[r²SCAN + SOC] rhombohedral Ga2Mg3S6 (No. 146), p-type transport: absolute Seebeck coefficient S(T = 900 K) at doping level N = 1e+18 cm⁻³ = 748 uV/K, absolute Seebeck coefficient S(T = 900 K) at doping level N = 1e+19 cm⁻³ = 550 uV/K, absolute Seebeck coefficient S(T = 900 K) at doping level N = 1e+20 cm⁻³ = 351 uV/K, absolute Seebeck coefficient S(T = 900 K) at doping level N = 1e+21 cm⁻³ = 150 uV/K
[r²SCAN + SOC] monoclinic AuRbCl4 (No. 15), p-type transport (remark: The holes are so heavy that they may hop rather than move in bands, which the calculation assumes): absolute Seebeck coefficient S(T = 900 K) at doping level N = 1e+18 cm⁻³ = 835 uV/K, absolute Seebeck coefficient S(T = 900 K) at doping level N = 1e+19 cm⁻³ = 637 uV/K, absolute Seebeck coefficient S(T = 900 K) at doping level N = 1e+20 cm⁻³ = 438 uV/K, absolute Seebeck coefficient S(T = 900 K) at doping level N = 1e+21 cm⁻³ = 240 uV/K
[r²SCAN + SOC] orthorhombic BaCO3 (No. 62), electron transport: absolute Seebeck coefficient S(T = 900 K) at doping level N = 1e+18 cm⁻³ = -629 uV/K, absolute Seebeck coefficient S(T = 900 K) at doping level N = 1e+19 cm⁻³ = -431 uV/K, absolute Seebeck coefficient S(T = 900 K) at doping level N = 1e+20 cm⁻³ = -239 uV/K, absolute Seebeck coefficient S(T = 900 K) at doping level N = 1e+21 cm⁻³ = -83 uV/K
[HSE06 + SOC] hexagonal In2Ca (No. 194), p-type transport: absolute Seebeck coefficient S(T = 900 K) at doping level N = 1e+18 cm⁻³ = -33 uV/K, absolute Seebeck coefficient S(T = 900 K) at doping level N = 1e+19 cm⁻³ = -33 uV/K, absolute Seebeck coefficient S(T = 900 K) at doping level N = 1e+20 cm⁻³ = -30 uV/K, absolute Seebeck coefficient S(T = 900 K) at doping level N = 1e+21 cm⁻³ = 18 uV/K
[r²SCAN + SOC] BaAs2F8 (C2/m), holes: absolute Seebeck coefficient S(T = 900 K) at doping level N = 1e+18 cm⁻³ = 826 uV/K, absolute Seebeck coefficient S(T = 900 K) at doping level N = 1e+19 cm⁻³ = 628 uV/K, absolute Seebeck coefficient S(T = 900 K) at doping level N = 1e+20 cm⁻³ = 429 uV/K, absolute Seebeck coefficient S(T = 900 K) at doping level N = 1e+21 cm⁻³ = 233 uV/K
[r²SCAN + SOC] rhombohedral Hg5Se4S (No. 160), p-type transport (remark: The undoped crystal's own electrons and holes change the coefficient by 10 μV/K or more up to 10¹⁹ per cm³ at 300 K, up to 10²⁰ at 600 K and up to 10²⁰ at 900 K, and the second set's often at heavier doping and lower temperature too. Those values, of which some even have their sign reversed, hang on the overlap, and on giving electrons and holes the same relaxation time. r2SCAN can close a real gap. HSE06 gives these bands no gap): absolute Seebeck coefficient S(T = 900 K) at doping level N = 1e+18 cm⁻³ = -58 uV/K, absolute Seebeck coefficient S(T = 900 K) at doping level N = 1e+19 cm⁻³ = -42 uV/K, absolute Seebeck coefficient S(T = 900 K) at doping level N = 1e+20 cm⁻³ = 119 uV/K, absolute Seebeck coefficient S(T = 900 K) at doping level N = 1e+21 cm⁻³ = 121 uV/K
[r²SCAN + SOC] orthorhombic Al4CoLa (No. 51), electron transport (remark: The undoped crystal's own electrons and holes change the coefficient by 10 μV/K or more up to 10²¹ per cm³ at 300 K, up to 10²¹ at 600 K and up to 10²¹ at 900 K, and the second set's often at heavier doping and lower temperature too. Those values hang on the overlap, and on giving electrons and holes the same relaxation time. HSE06 gives these bands no gap): absolute Seebeck coefficient S(T = 900 K) at doping level N = 1e+18 cm⁻³ = -8 uV/K, absolute Seebeck coefficient S(T = 900 K) at doping level N = 1e+19 cm⁻³ = -9 uV/K, absolute Seebeck coefficient S(T = 900 K) at doping level N = 1e+20 cm⁻³ = -12 uV/K, absolute Seebeck coefficient S(T = 900 K) at doping level N = 1e+21 cm⁻³ = -35 uV/K
[HSE06 + SOC] hexagonal GaS (No. 187), electron transport: absolute Seebeck coefficient S(T = 900 K) at doping level N = 1e+18 cm⁻³ = -713 uV/K, absolute Seebeck coefficient S(T = 900 K) at doping level N = 1e+19 cm⁻³ = -514 uV/K, absolute Seebeck coefficient S(T = 900 K) at doping level N = 1e+20 cm⁻³ = -317 uV/K, absolute Seebeck coefficient S(T = 900 K) at doping level N = 1e+21 cm⁻³ = -132 uV/K